r²SCAN+rVV10 gives a surface Si atom (bonded to 3 N, and to O of the adsorbate; 1.8 Å below the adsorbate-free surface's top heavy atom) beside the adsorbed product of the step NH2* + HCOOH → O2CH* + NH3 on (10-10)-oriented β-Si3N4 with surface concentrations of 4.5 × 10¹⁴ NH2/cm² and 4.5 × 10¹⁴ NH/cm² (coverage 0.76 per nm²) (remark: the product may have lower forms) a Si-N bond distance of 1.71 Å and an interatomic distance of the Si-O bond (substrate to adsorbate) of 1.69 Å.

optB88-vdW//rev-vdW-DF2 predicts that the reaction Ir(EtCp)(chd)* → Ir(cyclo[CH2CHCHCHCHCH])(EtCp)* + H* on Ir(211) precovered with 7.7 O per nm² (1.82 nm² cell, chd: 1,3-cyclohexadiene) (remark: the same calculation in rev-vdW-DF2 missed its lab check on clean surfaces' barriers; an adsorbate's ring lies on the surface, and has nearly left its metal; a lower path may have been missed) has an activation energy from the adsorbed reactant of 0.17 eV.

PBEsol on r²SCAN geometries predicts that an interstitial Ge atom in NbN [P-6m2] (remark: not checked against measurements; it pushes an atom of N off its site) has a solution energy of Ge relative to bulk Ge of 9.45 eV.

r²SCAN predicts that Ca on Hf's site next to Zr on Hf's site in monoclinic HfO2 [P21/c] (charge -2) (remark: such values missed their lab check) has an oxygen 1s initial-state chemical shift in binding energy, referenced to the perfect lattice, for the atom with the 2nd highest value among 3 distinct kinds lying 3.0 Å from the centre of the defect of -0.42 eV, an initial-state O 1s core-level binding-energy shift relative to the perfect crystal (single atom 3.0 Å from the defect center, highest value among 3 inequivalent sites at that distance) of -0.36 eV, an O 1s E_B(defective) − E_B(pristine) in the initial-state picture for an atom 3.4 Å from the defect centre of -0.84 eV, an initial-state ΔE_B(O 1s), defective minus perfect crystal, for a single atom 3.8 Å from the defect centre (lower signed value of 2 site types there) of -0.79 eV, an initial-state O 1s core-level shift (CLS, binding-energy scale) from pristine bulk for one atom in the shell 3.8 Å from the defect center, higher in value of the shell's 2 site classes of -0.34 eV and an O 1s E_B(defective) − E_B(pristine) in the initial-state picture for an atom 4.1 Å from the defect centre of -0.35 eV.

r²SCAN on HSE06 geometries predicts that a Cu atom occupying a Hf lattice site in HfSiO4 [I41/amd] (charge +1, spin 2, about C1 symmetry, nucleus: O with 1 Si at 1.67 Å and 1 Hf at 2.15 Å, 2.94 Å from the atom with the most spin) (remark: a lower, rearranged state exists; in a test radical the isotropic part was over 25% off the all-electron value) has an a_iso(¹⁷O) of -20.6 MHz and a ¹⁷O anisotropic hfi parameter (A∥ − a)/2 of -25.1 MHz.

TASK gives Ga vacancy near the pseudomorphic Al0.5Ga0.5N/GaN(0001) interface (6.2 Å into the GaN from interface 1, the Ga face, (0001), of GaN against Al0.5Ga0.5N, at a site bonded to 4 N) (remark: one site in one model; one charge is only metastable; the defect moves or rebonds away from this site; a broken-symmetry spin state; the same calculation in HSE06 missed its lab check) an ε(+2/+1) − E_VBM, GaN of -0.29 eV.

LAK on r²SCAN geometries gives a Zn atom (bonded to 4 O at 1.96 to 2.07 Å) in amorphous oxide of Ga and Zn in the atomic ratio 1:2 (defect-free, quenched sample 7) (remark: such values missed their lab check; a learned potential made the glass) a ⁶⁷Zn quadrupole coupling C_Q (eQV_zz/h) of 20.8 MHz.

r²SCAN gives a Ga atom (bonded to 4 O; 3.81 Å from the defect) at interstitial H (charge -1; as H on metal; nearest metals Ga at 1.6 Å, Ga at 1.8 Å, Ga at 3.3 Å, Ga at 3.3 Å and Ga at 3.4 Å) in amorphous Ga2O3 (remark: such values missed their lab check; a learned potential made the glass; usually not the lowest form at this charge) a gallium-71 quadrupolar coupling C_Q of 13.5 MHz and a η (EFG) of 0.61.

ωB97X-D3(BJ) predicts that the gas-phase adduct of BCl3 with (CH3)3CNH2 preceding protonolysis to BCl2NHC(CH3)3 and HCl (singlet) has a distance between the B and Cl atoms whose bond is broken in the reaction of 1.85 Å, a Mayer bond order of the B–Cl bond broken in the reaction of 1.15, a distance between the H and N atoms whose bond is broken in the reaction of 1.02 Å, a Mayer bond order of the H–N bond broken in the reaction of 0.92, a B-N internuclear distance for the bond formed in going from reactants to products of 1.63 Å and a MBO of the B–N bond that forms in the reaction of 0.82.

r²SCAN gives an In atom (with a share of the trapped electrons; neighbours O at 2.09, 2.22, 2.30 and 2.34 Å; nearest metal In at 2.80 Å; 4.23 Å from the defect) at interstitial H (charge -1; as a hydroxyl; nearest metals In at 2.5 Å, In at 2.5 Å, In at 2.6 Å, In at 2.8 Å and Ga at 3.0 Å) in amorphous oxide of In and Ga in the atomic ratio 1:1 (remark: a learned potential made the glass; metals trap two of the electrons, and in HSE06 such forms are almost never as stable as charge +1; includes a lasting rearrangement of the glass) a s-electron gain inside the atomic sphere vs. the same atom with no defect of 0.10.

r²SCAN+rVV10 gives rock-salt AlN co-doped with 16.7 at.% Ga and 16.7 at.% Gd (cation basis) (stress-free, one quasi-random Al32Ga8Gd8N48 cell) (remark: not checked against measurements) a lattice parameter a of 4.285 Å.

PBEsol ΔSCF on r²SCAN geometries predicts that an O atom (bonded to 3 Al at 1.74 to 1.93 Å; 2.8 Å from the defect's centre; 3.1 Å into the amorphous Al2O3 from the electrode's outer plane) at H on O's site (1.0 Å outside the electrode's outer plane) in a stack of amorphous Al2O3 capacitor with Mo(110) electrodes and 6.2 excess O atoms per nm² (remark: atoms' shifts narrowly missed their lab check; one small model of the interface; the stack has a lower, rebuilt form; the oxide's binding energies are probably too high) has an O 1s core-electron binding energy (CEBE) from the Fermi level, with one-line calibration to experiment of 531.43 eV.

r²SCAN gives an O atom (bonded to 3 Ga; 2.90 Å from the defect) at an O vacancy holding one H (charge -1; as H on metal; the missing O was bonded to 3 Ga; nearest metals Ga at 1.8 Å, Ga at 1.8 Å, Ga at 1.9 Å, Zn at 3.6 Å and Ga at 3.6 Å) in amorphous Ga-Zn oxide (Ga:Zn = 5:1) (remark: such values missed their lab check; a learned potential made the glass; metals trap two of the electrons) a NQCC C_Q for ¹⁷O of 6.27 MHz and a η (EFG) of 0.46.

r²SCAN+rVV10 gives the reaction CoCp(CO)2 → Co(C5H5)(CO)* + CO* (dissociative adsorption) on bare Pt(111) (1.07 nm² cell) (remark: this method missed its lab check on barriers; a structure isn't fully relaxed) a reverse activation energy of 0.55 eV.

r²SCAN gives interstitial Cl in Ti2CN [I41/amd] (another low site, Cl takes a site of N and pushes that atom out, Cl next to 6 Ti and 7 C and 4 N, one N atom moved from its own site to a site of C, host C displaced off the lattice sites, 0.03 Å from the nearest ideal N site) a minimum Cl-Ti distance of 2.37 Å, a minimum Cl-C distance of 2.61 Å, a minimum Cl-N distance of 3.01 Å and a distance from Cl to the nearest C vacancy of 3.0 Å.

DLPNO-CCSD(T)/CBS//B3LYP-D4 plus ωB97M-V/SMD solvation predicts that HF-induced Si–Si bond scission in the silicon model cluster SiH(SiH3)2–SiH3 in the aqueous phase (4 further explicit waters, etchant at 1 mol/L, associative path) (remark: this method missed its lab check) has a maximum Gibbs energy rise from the reactants or any minimum to a later transition state at 25 °C of 135.9 kJ/mol and a lg(k/s⁻¹) per bond from Eyring theory at 25 °C and c(etchant) = 1 mol/L of -11.0.